First-principles data

Cu3VSe4(110) contacted by NbSi2(10-10) / r²SCAN+rVV10 with HSE06 band edges (remark: this method failed a lab check: a barrier's change between two metals on one substrate) / electron injection barrier 0.77 eV / hole injection barrier 0.93 eV
P-4m2 InGaAs2(112) [zincblende (110)] on F-43m CuBr(110) / r²SCAN+rVV10 / interfacial work of separation 0.84 J m⁻² / distance between the closest film and substrate atoms 2.28 Å / dipole at the interface -0.25 eV
Se(10-10)/AlGaAs2(100) [zincblende (110)] interface / r²SCAN+rVV10 with HSE06 band edges / valence band offset E_v(Se) − E_v(AlGaAs2) 0.16 eV / conduction band offset E_c(Se) − E_c(AlGaAs2) -0.02 eV
RhO2/β-Ga2O3(100) stack / r²SCAN / interfacial energy per unit area (γ_int) 1.61 J m⁻²
cubic CdS(100) deposited on MgSiAs2(001), lattice match 2 / r²SCAN+rVV10 / interfacial work of separation 2.18 J m⁻² / distance between the closest film and substrate atoms 2.23 Å / dipole at the interface 1.11 eV
Pnma Sr2Sn(001) on R-3m Ba3As2O8(01-12) / r²SCAN+rVV10 / interfacial work of separation 0.79 J m⁻² / shortest nearest-neighbor distance across the interface 2.45 Å / interfacial dipole energy 1.03 eV
P42/mnm CrO2(100) on I4/mmm SnF4(001) / r²SCAN+rVV10 / shortest nearest-neighbor distance across the interface 1.89 Å / interfacial dipole energy -2.81 eV
PdCu/InAs(110) stack / r²SCAN with HSE06 band edges (remark: this method failed its lab check) / electron injection barrier -0.40 eV / hole injection barrier 0.65 eV
P-6m2 WC(10-10) on P42/nmc ZrO2(001) / r²SCAN+rVV10 / shortest nearest-neighbor distance across the interface 1.42 Å / interfacial dipole energy 0.47 eV
I-4 Ni3P(110) on Pm-3m CoAl(100) / r²SCAN+rVV10 / interfacial work of separation 4.11 J m⁻² / shortest nearest-neighbor distance across the interface 2.13 Å / V_CPD 0.59 eV
RbLaS2(10-11) deposited on Bi2O2Se(103) / r²SCAN+rVV10 / interfacial work of separation 0.88 J m⁻² / shortest nearest-neighbor distance across the interface 2.34 Å / interfacial dipole energy -1.11 eV
CdS0.75Te0.25/MgSe0.875Te0.125 on GaSb(001) / HSE06 + SOC / conduction band offset E_c(MgSe0.875Te0.125) − E_c(CdS0.75Te0.25) 1.107 eV / valence band offset E_v(CdS0.75Te0.25) − E_v(MgSe0.875Te0.125) 0.492 eV / calculated bandgap of CdS0.75Te0.25 1.404 eV / calculated bandgap of MgSe0.875Te0.125 3.004 eV
I4/mcm Co2B(101) on I4/mmm In(001) / r²SCAN+rVV10 / interfacial work of separation 2.52 J m⁻² / shortest nearest-neighbor distance across the interface 2.41 Å / V_CPD 0.44 eV
BeO2H2(001)/BAsO4(100) interface / r²SCAN+rVV10 with HSE06 band edges / valence band offset E_v(BeO2H2) − E_v(BAsO4) 0.32 eV / conduction band offset E_c(BeO2H2) − E_c(BAsO4) 1.18 eV
amorphous Hf0.9Mg0.1O1.9 on SiGe3 / r²SCAN (remark: a learned potential made the glass; this method failed its lab check) / ρ (insulator) 8.674 g/cm^3 / insulator ε_∞ 4.077
MgCu2(110) deposited on HfIr3(110) / r²SCAN+rVV10 / interfacial work of separation 4.54 J m⁻² / shortest nearest-neighbor distance across the interface 2.43 Å / V_CPD -0.65 eV